DFT results

Calculations on orthorhombic Ag$_2$CuSn in No. 59 with r²SCAN yield a cell parameter a of 4.659 Å, a b lattice parameter of 5.727 Å, a unit-cell parameter c of 5.192 Å, a mass per unit volume of 9.543 g/cm³, an average nearest-neighbor distance of 2.859 Å and a shortest interatomic distance of 2.851 Å.
Calculations on tetragonal Sr$_2$AgCu$_3$P$_4$ in No. 115 with rVV10 yield an electronic density of states near the Fermi level (within about 0.4 eV) of 0.354 states/eV per atom.
With GGA-PBEsol, we obtain for a $\mathrm{Co_{Sn}}$ center in tetragonal rutile SnO$_2$ (sublattice concentration 1/8) a M$_{tot}$ per cell of 0.999 Bohr magnetons and a max. atomic spin moment m$_s$ of 0.721 Bohr magnetons.
Calculations on hexagonal NdPtIn in No. 189 with GGA-PBEsol yield a spin polarisation near the Fermi level of 68.91 % and a max. atomic spin moment m$_s$ of 3.240 Bohr magnetons.
With HSE06+D3(BJ), we obtain for a two-dimensional crystal of monoclinic PdNb$_2$S$_4$Se$_2$ in No. 12 (2-layer) a computed electronic band gap of 0.0 eV.
With HSE06+D3(BJ), we obtain for a sheet of Sn4SSe7 in Cm (1 layer) a computed electronic band gap of 1.5 eV.
With r²SCAN, we obtain for a (11-20)-oriented surface of rhombohedral BaRhCu$_2$ in No. 166 (4.3 Å thick) a work function of 3.5 eV.
Calculations on a sheet of CrSiTe3 in R-3 (2 layers) with r²SCAN+D3(BJ) yield a max. atomic spin moment m$_s$ of 3.320 Bohr magnetons.
With r²SCAN, we obtain for a $\mathrm{Cs_{Ba}}$ center in rhombohedral Ba$_2$LaTaO$_6$ in No. 148 (doped with 12.5% cesium) a cell parameter a of 6.164 Å, a unit-cell parameter c of 14.90 Å, a mean distance between the dopant and its 3 nearest neighbours of 2.993 Å and a ΔV$_{atom}$/V$_{atom}$ of 0.892 %.
Calculations on a slab cut parallel to the (001) plane of Rh$_2$Ni$_3$ (~13 Å thick ({110} of the parent cubic lattice)) with HSE yield a net magnetic moment μ of 1.0 μB per atom.
With r²SCAN-L, we obtain for a sheet of TiSnSe2Te2 in P2/m (2 layers) a computed electronic band gap of 0.0 eV.
Calculations on a (10-10)-oriented surface of hexagonal RhB in No. 194 (8.7 Å thick) with PET-OMAD-S (machine-learned potential) yield an E$_{surf}$ of 2.7 J/m².